Calculated properties

We ran MACE-MPA-0 (machine-learned potential) on NbRuFe4 in F-43m, No. 216 and found that its bulk modulus is 153 GPa.
We ran PET-OMat-S (machine-learned potential) on Ga2Al5P4Sb3 in R3m and found that its bulk modulus is 61 GPa.